| crystal | case | theory | remark | result |
|---|---|---|---|---|
| gaseous HfCp2Me | name: bis(cyclopentadienyl)(methyl)hafnium | PBE0-D3(BJ)//ωB97X-D3(BJ) | not checked against measurements; more diffuse functions might bind the anion more | adiabatic electron affinity (AEA) 0.12 eV; vertical photodetachment energy of the anion 0.17 eV |
| free pair of neutral tin and tellurium atoms | lowest electronic state found, relative to the separate atoms | scalar-relativistic PBE0 | not checked against measurements | potential energy of interaction with the atoms 0.8 Å apart 744.3 eV; potential energy of interaction with the atoms 0.9 Å apart 474.8 eV; potential energy of interaction with the atoms 1 Å apart 300.6 eV; potential energy of interaction with the atoms 1.1 Å apart 191.5 eV; potential energy of interaction with the atoms 1.2 Å apart 123.6 eV; potential energy of interaction with the atoms 1.3 Å apart 80.76 eV |
| Al2O3 on As-terminated In0.5Ga0.5As(001) | As atom (bonded to 2 Ga at 2.48 Å and 2 In at 2.63 to 2.70 Å; 3.6 Å from the defect's centre; 4.0 Å into the In0.5Ga0.5As from the interface) at O on As's site with added H (charge 0; 4.4 Å into the In0.5Ga0.5As from the interface) in a stack | r2SCAN ΔSCF on HSE06 geometries | atoms' shifts narrowly missed their lab check; one small model of the interface; the alloy is an ordered stand-in | change in the same atom's As 3d binding energy on introducing the defect 0.02 eV |
| polar orthorhombic Hf0.5Zr0.5O2 (space group 29) with a cation-site Ce fraction of 25% | stress-free, one quasi-random Hf12Zr12Ce8O64 cell, uniform polarization reversal through the tetragonal structure | r2SCAN meta-GGA | the same calculation in r2SCAN+rVV10 missed its lab check; real films switch at far lower fields | Ec,int from the path's maximum slope, forward direction 6.2 MV/cm; intrinsic coercive field for backward switching, from the steepest slope of the energy path 4.5 MV/cm |